Calculated properties

Compound, Symmetry, Case, Method, Frequency below which heat is carried (50%) [cm-1], Frequency below which heat is carried (90%) [cm-1]
gamma-TiCu, "P4/nmm, No. 129", temp. 300 K, DFT-r2SCAN, 95, 195
L12 Ni3Sn, -, temp. 300 K, DFT-r2SCAN, 116, 192
Ba2ZnAs2, Cmc21, at 300 K, r2SCAN+rVV10, 36, 104
triclinic RbVO2(IO3)2, "P-1, No. 2", temp. 300 K, DFT-r2SCAN, 36, 319
rhombohedral Mn3PtO8, "R-3m, No. 166", temp. 300 K, r2SCAN+U+rVV10, 91, 215
monoclinic Li3NbO4 (lithium orthoniobate), "P2/c, No. 13", temp. 300 K, DFT-r2SCAN, 71, 309
trigonal W3MoSe2S6, "P3m1, No. 156", temp. 600 K, r2SCAN+rVV10, 102, 147
BeZnGe2As4, I-4, at 300 K, DFT-r2SCAN, 52, 105
monoclinic Ca2MgPtO6, "P21/c, No. 14", temp. 600 K, DFT-r2SCAN, 73, 177
monoclinic La2ZnPdO6, "P21/c, No. 14", temp. 300 K, DFT-r2SCAN, 51, 167
monoclinic Y2Cl3 (yttrium sesquichloride), "C2/m, No. 12", temp. 600 K, r2SCAN+rVV10, 57, 125
Ta3AlC2 MAX phase, -, temp. 300 K, DFT-r2SCAN, 120, 178
trigonal ZnHfN2, "P3m1, No. 156", temp. 300 K, DFT-r2SCAN, 70, 167
orthorhombic Sc2Se2S, "Immm, No. 71", temp. 600 K, DFT-r2SCAN, 64, 167
SrTeO3, P21/c, at 600 K, DFT-r2SCAN, 41, 128
monoclinic ZnMnTi(PO4)3, "Cc, No. 9", temp. 300 K, r2SCAN+U, 109, 426